First-principles data

wurtzite germanium carbide by GFN1-xTB (tight binding) → mixing energy relative to Ge and C in the P63/mmc structure 1044 meV per atom